| Formula | Space group | System | Method | Calculated E_gap [eV] |
|---|---|---|---|---|
| LaOsGe3 | I4mm, No. 107 | (100)-oriented surface, 8.8 Å slab | DFT-HSE06 | 0.00 |